Computed values

r2SCAN+rVV10 run on MgNiIn4 (P4/mmm, No. 123) finished: volume = 23 Å³ per atom
HSE06 hybrid DFT run on Sr2Zn3O5 (Immm, No. 71) finished: least vertical distance from the electrons' band to the next, near its edge, in HSE06, up to 5 eV = 2.56 eV, mean mass of the heavier carrier in HSE06 = 1.315 mₑ